* ZnS (zinc sulfide), interstitial Si diffusion, zinc-blende, neutral: RPA+ on HSE06's orbitals (remark: At the highest saddle the closed shell isn't the lowest electronic state; this method missed its lab check) E_mig for diffusion in three dimensions 0.77 eV
* Ga2SiSe (I-42d), Se on Ga's site: r2SCAN with HSE06 band edges number of singly occupied orbitals in the +1 charge state 0.00, number of singly occupied orbitals in the 0 charge state 1, number of singly occupied orbitals in the -1 charge state 0.00
* CuGaTe2 (R3m), (01-12) surface, ending in Te over Te and Ga and, on the other side, ending in Cu over Ga: r2SCAN+rVV10 mean specific surface energy 0.47 J m-2, half the trace of the mean surface stress tensor (tensile positive) 0.4 N/m
* orthorhombic CoErSi (Pnma, #62), (001) surface plane, terminated by Er over Si: r²SCAN E_vac − EF 2.30 eV
* Sn0.733Y0.267Te (Fm-3m, #225), configurationally random alloy: HSE (remark: The cell didn't keep the structure that is given, since its atoms moved up to 1.8 Å from their sites and it was strained by 9%, so its values are those of a distorted form) calculated E_gap 0.50 eV
* ScOCl (Pmmn), N on O's site: r2SCAN+rVV10 with HSE06 band edges number of singly occupied orbitals in the +3 charge state 0.00, number of singly occupied orbitals in the +2 charge state 1, number of singly occupied orbitals in the 0 charge state 1, number of singly occupied orbitals in the -1 charge state 0.00
* Al2O3, S migration by the interstitial mechanism, corundum, charge +2: r²SCAN (remark: this method missed its lab check) E_mig for diffusion in three dimensions 2.35 eV
* orthorhombic Ag3PS4 (silver thiophosphate) (Pmn2_1, #31), self-trapped hole (STH): r²SCAN (remark: no self-trapped carrier was found) self-trapping energy EST 0.00 eV
* InAl3Sb4 (P-43m), Sb on In's site: r2SCAN+rVV10 with HSE06 band edges (remark: further charges may be stable) (+2/+1) charge transition level above the VBM 0.46 eV, (+2/+1) charge transition level below the CBM 1.04 eV, (+1/0) charge transition level above the VBM 0.86 eV, (+1/0) charge transition level below the CBM 0.65 eV
* tetragonal Sn2CdBeAs4 (I-42m, #121), (110) surface plane, terminated by a half layer of As over 2 Sn, from the bulk band edges: HSE IP 4.89 eV
* monoclinic PdCaSi (P2_1/c, #14), dilute B incorporated on the Si sublattice: r²SCAN enthalpy of dissolution per solute atom at saturation 1.36 eV, solute misfit volume -1.8 Å³ per solute atom
* Be0.625Zn0.375SiN2 (Pna2_1, #33), configurationally random alloy: r²SCAN average Be–N bond length 1.82 Å, average Zn–N bond length 1.98 Å
* orthorhombic InLa3O6 (Cmc2_1, #36), Cl incorporated on the O sublattice, 4a site at x = 0, y = 0.47, z = 0.73, growth conditions giving the lowest defect formation energy: r2SCAN with HSE06 band edges ΔHf (EF = E_VBM + Eg/2) 0.76 eV
* orthorhombic IrTaSe4 (Pmn2_1, #31): r2SCAN+rVV10 calculated min. direct gap (incl. SOC) 0.29 eV
* orthorhombic AgCsBr2 (Cmcm, #63), (021) surface plane, terminated by Br over Ag, from the bulk band edges: HSE EA 3.97 eV
* hexagonal Zr5SiSb3 (P6_3/mcm, #193), isolated As solute atom: r²SCAN (remark: it replaces Si; with a chemical potential of -1.56 eV for the replaced atom) solution enthalpy referenced to the pure solute element -2.02 eV
* 4H-silicon carbide, interstitial O atom next to an interstitial O atom: HSE (remark: O_i–O_i(+2) can rearrange into a lower defect) pairing energy (positive means attraction) for (O_i–O_i)^•• from O_i^• + O_i^• 1.46 eV
* baddeleyite (zirconia), Si incorporated on the Zr sublattice next to Mg incorporated on the Zr sublattice: HSE (remark: the host may rearrange around Mg_Zr–Si_Zr(+1); a lower state of Mg_Zr–Si_Zr(+1) may be missing; the host may rearrange around Mg_Zr–Si_Zr(0)) (+1/0) charge transition level above the VBM 0.76 eV, (+1/0) charge transition level below the CBM 4.44 eV
* CdTe (cadmium telluride), In incorporated on the Cd sublattice next to Ga incorporated on the Cd sublattice: HSE metastable (+2/+1) charge transition level above the VBM 1.38 eV, metastable (+2/+1) charge transition level below the CBM 0.13 eV, metastable (+1/0) charge transition level above the VBM 1.32 eV, metastable (+1/0) charge transition level below the CBM 0.20 eV
* orthorhombic YOF (yttrium oxyfluoride) (Pnma, #62), Mg incorporated on the Y sublattice: HSE (remark: further charges may be stable) (0/-1) charge transition level above the VBM 0.83 eV, (0/-1) charge transition level below the CBM 5.83 eV
* orthorhombic InNi2Er2 (Cmmm, #65), (001) surface plane, terminated by 2 Er over Ni2In and, on the other side, terminated by Ni2In over 2 Er: r²SCAN mean specific surface energy 1.56 J m-2, half the trace of the mean surface stress tensor (tensile positive) 1.2 N/m
* K5AuP2 (P63/mmc), P vacancy: r2SCAN+rVV10 with HSE06 band edges (+1/0) charge transition level above the VBM 1.11 eV, (+1/0) charge transition level below the CBM 0.12 eV
* Sn0.733La0.267Te (Fm-3m, #225), configurationally random alloy: r2SCAN+rVV10 (remark: The cell didn't keep the structure that is given, since its atoms moved up to 1.9 Å from their sites, so its values are those of a distorted form) volume 34.1 Å^3/atom
* monoclinic LiCeP4O12 (lithium cerium tetraphosphate) (C2/c, #15), (20-1) surface plane, terminated by O over O and P: r2SCAN+U site-projected magnetic moment of the outermost Ce atoms 0.94 Bohr magnetons
* InF3 (R-3c), interstitial F, in the growth that favours it most: r2SCAN with HSE06 band edges E_form at the VBM (q = +1) 0.53 eV, E_form at the VBM (q = 0) 1.94 eV, E_form at the VBM (q = -1) 4.59 eV
* hexagonal BaGaBO3F2 (P6_3/m, #176), Mg incorporated on the Ga sublattice: DD-RSH-CAM (remark: further charges may be stable) (0/-1) charge transition level above the VBM 2.93 eV, (0/-1) charge transition level below the CBM 6.75 eV
* Fe3AlGe (R-3m), (0001) surface, ending in half a plane of Ge over Fe3Al: r²SCAN E_vac − EF 5.00 eV
* Zn0.625Mg0.375TiO3 (R-3, #148), configurationally random alloy: r²SCAN volume 10.3 Å^3/atom
* monoclinic HfAgCsTe3 (P2_1/m, #11), Sr incorporated on the Ag sublattice: HSE (+1/0) charge transition level above the VBM 0.73 eV, (+1/0) charge transition level below the CBM 0.05 eV
* monoclinic PtSr8Si2O14 (C2, #5), Sr antisite on the Pt site: r2SCAN with HSE06 band edges (remark: further charges may be stable) (-1/-2) charge transition level above the VBM 1.48 eV, (-1/-2) charge transition level below the CBM 2.55 eV
* Sr2CaSbN (P4/mmm), (100) surface, ending in half a plane of SrCaN over SrSb, from the bulk band edges: HSE IP 2.26 eV
* monoclinic LaB3O6 (lanthanum metaborate) (C2/c, #15), Ge incorporated on the B sublattice, 8f lattice site located at 0.23, 0.43, 0.08: HSE (+1/-1) charge transition level above the VBM 3.54 eV, (+1/-1) charge transition level below the CBM 3.85 eV, (-1/-3) charge transition level above the VBM 6.21 eV, (-1/-3) charge transition level below the CBM 1.18 eV